Computed values

Compound & Space group & System & Method & Remark & ⁸⁹Y Fermi contact coupling a$_{iso}$ [MHz] & Anisotropic ⁸⁹Y hyperfine parameter b (A∥ = a + 2b) [MHz] \\
\hline
cubic Y$_2$O$_3$ & Ia$\bar{3}$, #206 & Sb$_\text{Y}$, charge +1, spin 1/2, on the Y site with 6 O at a mean 2.28 Å, about C3 symmetry, nucleus: Y with 6 O at 2.27 to 2.31 Å, 5.3 Å from the atom with the most spin, mean of 3 alike & r2SCAN on HSE06 geometries & this charge is never the stable one; the isotropic part lacks core polarization & -1.56 & -0.05 \\
monoclinic HfO$_2$ & P2$_1$/c, #14 & Y$_\text{Hf}$–Y$_\text{Hf}$ complex, charge -1, spin 1/2, about C1 symmetry, nucleus: Y with 7 O at 2.17 to 2.31 Å, part of the defect, 2.26 Å from the atom with the most spin & DFT-HSE06 & a lower, rearranged state exists; the isotropic part lacks core polarization & 4.00 & -0.30 \\